First-principles data

| Crystal | System | Theory | Remark | Quadrupole coupling C_Q of ⁶⁷Zn [MHz] | Field-gradient asymmetry η |
|---|---|---|---|---|---|
| glassy InGaZnO4 | Zn atom (with a share of the trapped electrons; neighbours O at 2.02, 2.05 and 2.08 Å; nearest metal Ga at 2.50 Å; 1.48 Å from the defect) at an O vacancy (charge 0; the missing O was bonded to 1 Ga and 2 Zn; nearest metals Ga at 1.5 Å, Zn at 1.5 Å, Zn at 2.2 Å, Ga at 3.2 Å and Ga at 3.6 Å) | LAK on r²SCAN geometries | such values missed their lab check; a learned potential made the glass | 27.0 | 0.43 |